crystal & symmetry & system & theory & remark & result \\
\hline
Pd3Se & P1 & neutral Pd vacancy (9-fold site), 32-atom cell, Se-rich & r²SCAN & - & formation energy 0.45 eV \\
Ga$_3$In$_2$PSb$_4$ & Cm & neutral indium monovacancy (V$_{In}$) (site 1 of 2), simulation box of 30 atoms & LDA & doubtful & net spin moment of the cell 0.000 μB; largest spin moment on one atom 0.000 μB \\